DFT results

When a monoclinic Pb6S5(110) slab (space group C2/m) (d_slab = 5.9 Å) is calculated with LDA, the work function is 3.5 eV.
We ran PBEsol on a Ta-for-Ti substitution (next to 1 Al, 12 Fe and 3 Ti) in trigonal AlFe8Ti3 (space group P3m1) (1 out of 9) and found that its density of states within about 0.4 eV of the Fermi level is 1.178 states/eV per atom, its spin polarisation near the Fermi level is -5.90 %, its net spin moment of the cell is 18.15 μB and its largest spin moment on one atom is 1.186 μB.
We ran LDA on a tetragonal CuNi3(110) slab (space group P4/mmm) (d_slab = 8.7 Å) and found that its net magnetic moment is 0.4 μB/atom.
We ran rev-vdW-DF2 on a neutral vacant Nb site (site 3 of 4) in rhombohedral MoNb4S10 (space group R3m) (supercell of 45 atoms) and found that its density of states within about 0.4 eV of the Fermi level is 0.497 states/eV per atom.